{"compound": "HgCd4Te5", "space_group": "#82", "system": "temperature: 300", "method": "r2SCAN meta-GGA", "lattice thermal conductivity along the most conductive direction at 300 K (BTE, r2SCAN) [W/(m·K)]": 1.64, "isotropic average of the lattice thermal conductivity tensor at 300 K without isotopic disorder (phonon Boltzmann equation, r2SCAN meta-GGA) [W/(m·K)]": 1.57, "Γ_4ph/Γ_total of heat-carrying phonons at 300 K (r2SCAN, BTE) [%]": 26.3, "r2SCAN BTE mean free path Λ50 at 50% thermal conductivity accumulation at 300 K [nm]": 99.7, "κL along a at 300 K (BTE, r2SCAN) [W/(m·K)]": 1.64, "lattice contribution to the thermal conductivity along b at 300 K (Boltzmann transport, r2SCAN meta-GGA) [W/(m·K)]": 1.64}
{"compound": "CuIn2PS2", "space_group": "#119", "method": "rev-vdW-DF2", "density [g cm⁻³]": 4.68, "E_hull (compound itself excluded from the hull) [meV atom⁻¹]": 15}
{"compound": "ScAlB3", "space_group": "#63", "method": "r2SCAN meta-GGA", "shear modulus G [GPa]": 186, "Young's modulus (Y) [GPa]": 421}
{"compound": "CaPb3", "space_group": "#221", "method": "r2SCAN, harmonic", "minimum optical phonon frequency at q = 0 (r2SCAN, imaginary given as negative) [cm⁻¹]": -26, "largest vibrational wavenumber at the Brillouin-zone centre (r2SCAN, LO shift omitted) [cm⁻¹]": 150, "minimum r2SCAN phonon frequency at cell-doubling zone-boundary points (negative if imaginary) [cm⁻¹]": 35, "max. imag. phonon freq. (r2SCAN, listed as negative, 0 if none) [cm⁻¹]": -26, "ω_max (r2SCAN) [cm⁻¹]": 151}
{"compound": "Sr4Ru3O12 (010)", "space_group": "#31", "method": "r2SCAN meta-GGA", "surface energy σ [J m-2]": 0.6}
{"compound": "LiLuF4", "space_group": "I41/a", "method": "PBE0", "electronic contribution to the dielectric constant": 2.19, "lowest optical phonon frequency at Γ [cm⁻¹]": 129, "highest phonon frequency at Γ with the non-analytical term correction [cm⁻¹]": 569}
{"compound": "Sr3Fe2O5", "space_group": "Immm", "method": "r2SCAN meta-GGA", "shear modulus G [GPa]": 61, "Young's modulus (Y) [GPa]": 154}
{"compound": "Sc3GeS2", "space_group": "#164", "system": "spin-orbit: if heavy", "method": "r2SCAN meta-GGA", "ρ(300 K) for 8 nm × 8 nm wire (r2SCAN, SOC-corrected where applicable) [uOhm cm]": 57.1}
{"compound": "alpha-cupric iodate", "method": "r2SCAN+U+rVV10", "shear modulus G [GPa]": 23, "Young's modulus (Y) [GPa]": 58}
{"compound": "Fe3Ni4H", "space_group": "#139", "method": "phonons alone in PBEsol, with the spins held in order, at 300 K", "electron mean free path due to electron-phonon scattering at 300 K [nm]": 43.13, "phonon contribution to the electrical resistivity at 300 K [uOhm cm]": 3.81}
{"compound": "Ca2BiScO6", "space_group": "#14", "method": "r2SCAN+rVV10", "density [g cm⁻³]": 5.61, "E_hull (compound itself excluded from the hull) [meV atom⁻¹]": -29, "E_coh [eV per atom]": 5.58}
{"compound": "Sc3ZnTl2", "space_group": "P4/mmm", "method": "r2SCAN meta-GGA", "density [g cm⁻³]": 7.87, "E_hull (compound itself excluded from the hull) [meV atom⁻¹]": 18, "E_coh [eV per atom]": 3.32, "N(EF) [per eV per atom]": 0.43}
{"compound": "B2 RuGa", "method": "a calculation of the electrons' pair interaction (RPA screening on LDA's bands)", "Coulomb parameter μ": 0.48}
{"compound": "SnVO4", "space_group": "#65", "method": "HSE06 with independent particles, at long wavelengths", "zero-frequency IPA birefringence from the HSE06 band structure": 0.196, "independent-particle refractive index n(λ → ∞) from the HSE06 band structure": 2.20}
{"compound": "CdBeS2", "space_group": "Pna21", "method": "a model fitted to full electron-phonon transport (PBEsol, on bands fitted to HSE06's)", "maximum n-type power factor (direction-averaged, from a model fitted to full matrix elements) [μW/(cm K²)]": 4.2}
{"compound": "Sc2NiGaSi5", "space_group": "Amm2", "method": "r2SCAN meta-GGA", "density [g cm⁻³]": 4.10, "E_hull (compound itself excluded from the hull) [meV atom⁻¹]": 112, "E_coh [eV per atom]": 4.77, "N(EF) [per eV per atom]": 0.38}
{"compound": "Nb3GaC", "space_group": "#63", "method": "isotropic Eliashberg theory in r2SCAN", "superconducting critical temperature Tc from the isotropic Eliashberg equations [K]": 1.7}
{"compound": "Fe3Co2", "space_group": "#166", "method": "r2SCAN meta-GGA", "formation energy per atom [eV per atom]": -0.2}
{"compound": "AuInSe2", "space_group": "#166", "system": "temperature: 300", "method": "r2SCAN meta-GGA", "lattice thermal conductivity along the most conductive direction at 300 K (BTE, r2SCAN) [W/(m·K)]": 6.11, "isotropic average of the lattice thermal conductivity tensor at 300 K without isotopic disorder (phonon Boltzmann equation, r2SCAN meta-GGA) [W/(m·K)]": 4.00, "Γ_4ph/Γ_total of heat-carrying phonons at 300 K (r2SCAN, BTE) [%]": 13.4, "r2SCAN BTE mean free path Λ50 at 50% thermal conductivity accumulation at 300 K [nm]": 33.8, "κL along a at 300 K (BTE, r2SCAN) [W/(m·K)]": 2.92, "lattice contribution to the thermal conductivity along b at 300 K (Boltzmann transport, r2SCAN meta-GGA) [W/(m·K)]": 2.92}
{"compound": "V2C", "space_group": "P-3m1", "system": "(0001) surface", "method": "r2SCAN meta-GGA", "surface energy σ [J m-2]": 3.0}
{"compound": "HgCdTe2 (01-15)", "space_group": "#160", "method": "r2SCAN+rVV10", "remark": "may be polar", "surface energy σ [J m-2]": 0.4}
{"compound": "lutetium orthoarsenate", "space_group": "#141", "method": "HSE06 hybrid DFT", "total magnetic moment per atom [μB/atom]": 0.0}
{"compound": "MgIrO4", "space_group": "#65", "method": "r2SCAN meta-GGA", "bulk modulus K [GPa]": 165}
{"compound": "MgHfPd", "space_group": "P4/nmm", "method": "r2SCAN meta-GGA", "root-mean-square band velocity at EF [10⁵ m/s]": 5.95, "Drude plasma frequency for E ∥ a [eV]": 5.52, "b-axis plasma energy ħω_p [eV]": 5.52, "c-axis plasma frequency [eV]": 4.19}